r2SCAN meta-GGA predicts that hexagonal pentatitanium trisilicide has a unit cell dimension a of 7.446 Å and a unit cell dimension c of 5.110 Å. Experiment gives it a = 7.465, c = 5.162 Å (Mn5Si3 type). vdW-DF2 predicts that a (100)-oriented Ni1 Sb2 U1 surface [P4/nmm] (8.6 Å thick) has a work function of 4.34 eV. r2SCAN meta-GGA gives a (100) thin film of Ba1 Ca4 Sr8 (about 7 Å thick, orientation given in the ordered crystal's axes, with lithium in place of the outermost calcium) a work function of 2.58 eV. PET-OMAD-S (machine-learned potential) gives a neutral Bi antisite on the Te site (BiTe) in As2 Bi1 La4 Te1 [P2/m] (32-atom host supercell, chemical potentials taken from the elemental phases) a formation enthalpy of 1.40 eV. PET-MAD-S 1.6 (machine-learned potential) gives a substitutional Si impurity at the Sb site (SiSb) in As3 In5 N1 Sb1 [R3m] (1/4 substitution) a substitution energy of 0.80 eV. DFT-LDA predicts that the (110) surface of ZrCuGa [F-43m] (10.5 Å film) (remark: doubtful: it includes the strain energy of another functional's geometry) has a surface energy of 2.20 J/m^2. DFT (PBEsol) predicts that a (100) thin film of Cu1 Ir2 Nb1 (~8 Å thick ({110} of the parent tetragonal lattice)) has a work function of 4.71 eV. HSE06 hybrid DFT predicts that a (10$\bar{1}$0)-oriented Cu1 La1 Mg1 surface [P$\bar{6}$2m] (19.8 Å thick) has a mean density of states in a window of roughly ±0.2 eV centred on E$_F$ of 0.810 states/eV per atom. r²SCAN+D4 predicts that the (010) surface of InGa2AsSb2 [Imm2] (12.9 Å film) has an IP of 4.85 eV. MACE-MPA-0 (machine-learned potential) predicts that Ga1 Hf3 N2 [P6$_3$/mmc] has a ΔE$_f$ of -1.35 eV/atom. r²SCAN+rVV10 gives a (110)-oriented Co1 Fe1 Ta1 Ti1 surface [F$\bar{4}$3m] (8.4 Å thick) (remark: doubtful) a total magnetic moment per atom of 0.26 μ_B/atom. r2SCAN meta-GGA gives a (010)-oriented Mn1 Mo2 V6 surface [C2/m] (4.3 Å thick) a mean distance to the closest neighbouring atom of 2.450 Å, a film thickness (nucleus to nucleus) of 2.224 Å and a minimum nearest-neighbour distance of 2.422 Å. DFT-LDA gives an ultrathin sheet of Nb1 S1 Se3 W1 [Pmn2$_1$] (N = 4 layers) a mean density of states in a window of roughly ±0.2 eV centred on E$_F$ of 0.459 states/eV per atom. vdW-DF2 predicts that a neutral As vacancy (VAs) (site 3 of 4) in As2 Ga1 In2 Sb1 [Pmm2] (24-atom supercell) has a calculated electronic gap between occupied and empty levels of 0.000 eV. r²SCAN+rVV10 predicts that Sn2 Te1 [P2$_1$/m] has a volume of 36.2 Å^3/atom. optB86b-vdW predicts that an ultrathin sheet of Ca1 Cl2 O2 Pb2 [C2/m] (1L nanosheet) has an EA of 3.13 eV. DFT (PBEsol) gives La1 Rh2 Si2 [Fmmm] a unit cell dimension a of 5.792 Å, a unit-cell parameter b of 5.786 Å, a unit cell dimension c of 10.22 Å, a mass per unit volume of 7.772 g/cm³, a mean distance to the closest neighbouring atom of 2.555 Å and an average distance from La to its 16 nearest neighbors of 3.224 Å. EAM (force field) predicts that Co1 Ni2 Pd1 [P4/mmm] (remark: without LO-TO splitting) has a maximum zone-center phonon frequency (no LO-TO splitting) of 288 cm-1. DFT (PBEsol) predicts that the (010) surface of Ca2AuGe2 [C2/m] (4.4 Å film) has a work function of 3.04 eV. optB86b-vdW predicts that a substitutional Bi impurity at the Sn site (BiSn) in strontium orthostannate [P4$_2$/ncm] (1/4 substitution) (remark: doubtful) has a cell spin magnetic moment of 0.375 μB and a largest local spin magnetic moment μ$_{spin}$ of 0.074 μB. r2SCAN meta-GGA predicts that a substitutional Sn impurity at the Sb site (SnSb) (site 2 of 3) in Ga4 P1 Sb3 [R3m] (1/12 substitution) has a unit cell dimension a of 4.211 Å, a unit cell dimension c of 41.59 Å, a mean dopant-site bond length (CN = 4) of 2.592 Å and an atomic volume change ΔΩ/Ω$_0$ of -0.114 %. PET-MAD-S 1.6 (machine-learned potential) gives Hf1 N4 Ta1 Ti2 [P3m1] a Hill shear modulus of 193.3 GPa, an E$_{VRH}$ of 459.9 GPa, an elastic constant C$_{11}$ of 533.7 GPa, an elastic constant C$_{12}$ of 133.3 GPa, an elastic constant C$_{13}$ of 77.32 GPa and an elastic constant C$_{33}$ of 580.9 GPa. DFT (PBEsol) gives GaAl2AsSb2 [I-4m2] an electron band mass of 0.05 m0. PET-OMAD-S (machine-learned potential) gives Ag3 Cu1 Hg2 S4 Se4 Sn2 [P1] a bulk modulus of 56 GPa.